Calculated properties

monoclinic MgGa<sub>2</sub>Se<sub>2</sub>Te<sub>2</sub> [C2, #5] by vdW-DF-cx → harmonic mean of the directional hole effective masses 0.312 m0